- zinc-blende GaAs (space group F-43m, cubic), Te substitutional on As, 1 in 16: PBE+D3 (remark: doubtful: it includes the strain energy of another functional's geometry) ΔE_sub 0.79 eV
- Li2RhPtGa4 (space group R-3m, rhombohedral), Sn substitutional on Ga (14-fold site), under +2% of biaxial strain in the (0001) plane ({111} on the underlying cubic axes), 1 in 16: GGA-PBE ΔE_sub 0.36 eV
- AlB2-type TiB2 (space group P6/mmm, hexagonal), Mo substitutional on Ti, 1 in 8: GGA-PBEsol ΔE_sub 1.88 eV
- HfZr (space group P-6m2), Mo substituting for Hf, 1 in 18: PET-MAD-S 1.6 (machine-learned potential) ΔE_sub 1.16 eV
- SiO2 (space group R32, rhombohedral), Bi substitutional on Si, 1 in 9: SevenNet-l3i5 (machine-learned potential) ΔE_sub 6.88 eV
- SnSi3O8 (space group Immm), In substituting for Sn, 1 in 4: r²SCAN+D3(BJ) ΔE_sub 2.63 eV
- ordered Cd0.5Zn0.5Ga2O4 (space group F-43m, cubic), Pb substitutional on Ga, 1 in 8: GGA-PBEsol ΔE_sub 3.72 eV
- ordered NbW0.5Mo0.5S4 (space group P-6m2, hexagonal), Br substitutional on S (site 1 of 4), 1 in 24: PET-OMAD-S (machine-learned potential) (remark: doubtful: it includes the strain energy of another functional's geometry) ΔE_sub -0.26 eV
- NbSn2S6 (space group P-3m1, trigonal), As substitutional on S (site 3 of 3), 1 in 24: PET-OMat-S (machine-learned potential) (remark: doubtful: it includes the strain energy of another functional's geometry) ΔE_sub 1.34 eV
- Zr5Al2C3 (space group R-3m, rhombohedral), N substitutional on C (site 1 of 2), 1 in 9: r²SCAN ΔE_sub -1.96 eV
- In3Ga3As4Sb2 (space group P3m1, trigonal), Te substitutional on Sb (next to 4 Ga), 1 in 6: PBEsol+D3(BJ) (remark: doubtful: it includes the strain energy of another functional's geometry) ΔE_sub 0.19 eV
- Ti2AlN MAX phase, C substitutional on N, 1 in 8: GGA-PBE (remark: doubtful: it includes the strain energy of another functional's geometry) ΔE_sub 1.75 eV
- bcc Fe, substitutional Mo, 1 in 32: GGA-PBEsol (remark: doubtful) ΔE_sub 0.08 eV
- ordered Hf0.25Zr0.75O2 (space group I-42m, tetragonal), Ta substitutional on Zr (site 1 of 2), 1 in 12: MACE-MPA-0 (machine-learned potential) ΔE_sub 1.17 eV
- ordered Hg0.5Zn0.5S (space group P3m1, trigonal), Cl substitutional on S (site 1 of 6), 1 in 18: PET-OMat-S (machine-learned potential) ΔE_sub -0.67 eV
- GeSiO4 (space group Cmmm), N substituting for O (next to 2 Ge and 1 Si), 1 in 16: r²SCAN ΔE_sub 4.42 eV
- ordered Sc0.25Al0.25In0.5N (space group P2/m, monoclinic), Sn substitutional on In (site 2 of 2), under -1% of biaxial strain in the (001) plane (on the ordered crystal's own axes), 1 in 8: GGA-PBE ΔE_sub 0.94 eV
- Ru2PS2Br (space group P21), Se substituting for Br, 1 in 4: r²SCAN ΔE_sub -0.13 eV
- IrO2 (space group P42/mnm), Br substituting for O, 1 in 16: SevenNet-l3i5 (machine-learned potential) ΔE_sub 3.70 eV
- In2AlN3 (space group P3m1, trigonal), O substitutional on N (site 6 of 6), 1 in 18: PBEsol+D3(BJ) (remark: doubtful: it includes the strain energy of another functional's geometry) ΔE_sub -1.36 eV
- BiSbTe3, Cl substituting for Te (next to 2 Bi and 1 Sb) in a sheet, 1 in 12: GGA-PBEsol ΔE_sub -0.39 eV
- ordered SnS1.5Se0.5 (space group P3m1, trigonal), Sb substitutional on Se, 1 in 4: PBE+D3(BJ) ΔE_sub 1.49 eV
- BeZnO2 (space group I-42d), Al substituting for Zn, 1 in 8: AM05 ΔE_sub -0.80 eV
- zinc-blende SiGe (space group F-43m), O substituting for Ge, 1 in 16: SevenNet-0 (machine-learned potential) ΔE_sub -0.84 eV